Computed values

Compound & Case & Theory & Result \\
\hline
diamond (C) & complex of substitutional boron and substitutional boron, charge -1, spin 1/2, about D3d symmetry, nucleus: C with 3 C at 1.53 to 1.54 Å and 1 B at 1.56 Å, 1.56 Å from the atom with the most spin, mean of 6 alike & HSE06 hybrid DFT & isotropic ¹³C hyperfine coupling a 2.16 MHz; axial ¹³C hyperfine coupling b (A∥ = a + 2b) 3.13 MHz; net spin on the atom (in its Voronoi cell) 0.018 electrons; net p spin on the atom (in its PAW sphere) 0.008 electrons \\
4H-SiC & complex of a titanium-on-silicon substitution and an oxygen interstitial, 4H polytype, charge +1, spin 1/2, on the quasi-cubic site of Si, about Cs symmetry, nucleus: C with 3 Si at 1.86 to 1.89 Å and 1 Ti at 2.01 Å, 3.03 Å from the atom with the most spin & HSE06 hybrid DFT & isotropic ¹³C hyperfine coupling a 2.02 MHz; axial ¹³C hyperfine coupling b (A∥ = a + 2b) 4.20 MHz; net spin on the atom (in its Voronoi cell) 0.028 electrons; net s spin on the atom (in its PAW sphere) 0.001 electrons; net p spin on the atom (in its PAW sphere) 0.014 electrons \\